When Rb2SnBr2Cl4 (I4/mmm) is calculated with AM05 (remark: doubtful: it includes the strain energy of another functional's geometry), the formation energy referenced to the Fm-3m phases of Rb2SnBr6 and Rb2SnCl6 is 3.110 meV atom⁻¹.